Simulation summary

Q: What does r²SCAN give for Mg_Si–Mg_Si in 4H-SiC (hk configuration on the Si sublattice, M = 5 μB (q = +1) and 4 μB (q = 0), metastable geometry in the 0 charge state) (remark: the spin is unsure; one charge would lose its carrier to a band)?
A: The total mass-weighted distortion ΔQ (+1/0) is 0.42 amu^½ Å and the largest single-atom relaxation between charge states +1 and 0 is 0.03 Å.

Q: What does HISS give for Pt on Si's site next to Se on Si's site in diamond cubic Si in Fd-3m (net spin 0 μB at charge +2 and 1 μB at charge +1)?
A: The total mass-weighted distortion ΔQ (+2/+1) is 1.69 amu^½ Å and the largest single-atom relaxation between charge states +2 and +1 is 0.10 Å.

Q: What does HSE06 give for a Te_O center in alpha-Al₂O₃ (total magnetization (μB): 0 for q = +2, 1 for q = +1)?
A: The total mass-weighted distortion ΔQ (+2/+1) is 2.60 amu^½ Å and the largest single-atom relaxation between charge states +2 and +1 is 0.24 Å.

Task: estimate the r²SCAN result for Hᵢ–Ti_Hf in m-HfO₂ (total magnetization (μB): 1 for q = -2, 2 for q = -3) (remark: the pair isn't bound at some charges; one charge would lose its carrier to a band).
Answer: total mass-weighted distortion ΔQ (-2/-3) 1.52 amu^½ Å and largest single-atom relaxation between charge states -2 and -3 0.14 Å

Q: What does HISS give for V_N–O_N in alpha-GaN (spin magnetic moments of 0 and 1 μB in charge states +2 and +1, respectively, metastable in charge state +2) (remark: the pair isn't bound at some charges)?
A: The total mass-weighted distortion ΔQ (+2/+1) is 2.80 amu^½ Å and the largest single-atom relaxation between charge states +2 and +1 is 0.19 Å.

Task: estimate the HSE06 result for Fe on Al's site in wurtzite AlN in P63mc (net spin 5 μB at charge 0 and 4 μB at charge -1).
Answer: total mass-weighted distortion ΔQ (0/-1) 0.79 amu^½ Å and largest single-atom relaxation between charge states 0 and -1 0.10 Å

Q: What does DD-r²SCAN give for Hᵢ–S_As in zinc-blende GaAs (spin magnetic moments of 0 and 1 μB in charge states +2 and +1, respectively, metastable in charge state +2) (remark: one charge is never the lowest (negative U); the pair isn't bound at some charges)?
A: The total mass-weighted distortion ΔQ (+2/+1) is 3.49 amu^½ Å and the largest single-atom relaxation between charge states +2 and +1 is 0.34 Å.

Q: What does r²SCAN give for V_O–Mg_Hf in ordered Hf₀.₅Zr₀.₅O₂ in Pc (O site, CN = 2 Hf + 1 Zr, ⟨d⟩ = 2.11 Å, M = 0 μB (q = +2) and 1 μB (q = +1)) (remark: one charge is never the lowest (negative U))?
A: The total mass-weighted distortion ΔQ (+2/+1) is 6.06 amu^½ Å and the largest single-atom relaxation between charge states +2 and +1 is 0.80 Å.

Task: estimate the HISS result for V_Ga–Hf_Ga in monoclinic Ga₂O₃ (Ga sites: CN = 4 to O, d_avg = 1.84 Å, and CN = 4 to O, d_avg = 1.84 Å, M = 1 μB (q = -1), 0 μB (q = -2), metastable at q = -1) (remark: it has rearranged away from the named sites; one charge is never the lowest (negative U)).
Answer: total mass-weighted distortion ΔQ (-1/-2) 2.76 amu^½ Å and largest single-atom relaxation between charge states -1 and -2 0.15 Å

Task: estimate the r²SCAN result for a V_Al center in rhombohedral LaAlO₃ in R3̄c (total magnetization (μB): 3 for q = +2, 2 for q = +1) (remark: the same atoms are lower as another defect; the spin is unsure).
Answer: total mass-weighted distortion ΔQ (+2/+1) 2.73 amu^½ Å and largest single-atom relaxation between charge states +2 and +1 0.20 Å